Simulation summary

With r2SCAN+U+rVV10, we obtain for CsCoBr4 (I4122) a nearest neighbours (Co–Br) of 2.32 Å and a nearest neighbours (Cs–Br) of 3.58 Å.